DFT results

V-phase Sc<sub>2</sub>AlSi<sub>2</sub>, pair: Al Si / PET-MAD scaled to r²SCAN, in a cluster expansion on structures that the potential relaxed and DFT didn't / antisite fraction at 1000 K (MLIP cluster expansion scaled to DFT): 0.0 % / ordering energy ΔE<sub>ord</sub> (CE of a machine-learned interatomic potential, with scaling to DFT): 176 meV/atom